Simulation summary

At the HSE06 on r2SCAN geometries level, an H atom (of a hydroxyl; nearest O at 0.984 and 1.81 Å; its O has Ga at 1.85 Å (which has 4 O), Zn at 2.04 Å (3 O)) at interstitial H (charge -1; as a hydroxyl; nearest metals Ga at 2.3 Å, Zn at 2.6 Å, Ga at 2.7 Å, Ga at 3.0 Å and In at 3.6 Å) in amorphous InGaZnO4 of low density (5.24 g/cm³) (remark: such values missed their lab check, which had only other elements; a learned potential made the glass; metals trap two of the electrons, and in HSE06 such forms are almost never as stable as charge +1) shows a ²H QCC (C_Q) of 0.235 MHz and an electric field gradient asymmetry parameter of 0.12.